First-principles data

crystal; symmetry; functional; remark; result
AgLa2Si3(111) surface; #69; r²SCAN; on (111), next to La and Si; Ea(N2* dissociation, r2SCAN) 0.64 eV
CuHf3O(130) surface; #63; r²SCAN; on (130), next to Cu and Hf; Ea(N2* dissociation, r2SCAN) 1.06 eV
Al11Ti5(118) surface; #119; r²SCAN; on (118), next to Al and Ti; "Ea(N2* dissociation, r2SCAN) 0.58 eV; DFT-r2SCAN energy of side-by-side N2 dissociation products -3.37 eV"
MoNb5(010) surface; #12; r²SCAN; on (010), next to Nb; "Ea(N2* dissociation, r2SCAN) 0.91 eV; energy of the N2 dissociation transition state with the r2SCAN functional -2.131 eV; DFT-r2SCAN energy of side-by-side N2 dissociation products -4.68 eV"